r2SCAN predicts that Ru3SrBa2O9 [R-3m] has a volume of 13.4 Å3/atom.
HISS predicts that Al3NiCu [Cmcm] (remark: doubtful: it relaxed to a cell whose proportions differ from the given one's by over 8%) has a volume of 13.1 Å3/atom.
r2SCAN predicts that Pt3Rh [Fmmm] has a volume of 14.9 Å3/atom.
PET-OMat-S (machine-learned potential) predicts that Pd6Pt2Nb [C2/m] has a volume of 15.5 Å3/atom.